First-principles data

* Rh$_4$Fe in R$\bar{3}$m, at 12 GPa: PBEsol+DMFT calculated band gap E$_g$ 0.0 eV
* GeCl$_3$ in R$\bar{3}$, at 3 GPa: PBEsol0 calculated band gap E$_g$ 5.6 eV